Calculated properties

Crystal; Space group; System; Theory; Lattice parameter a [Å]; Mean dopant–neighbour distance over the 12 closest atoms [Å]; ΔV/V (per-atom volumes) [%]
C₆Cr₂₃; Fm3̄m; Be_Cr defect (12-fold site), 1 in 23; DFT-r2SCAN; 10.45; 2.497; -0.864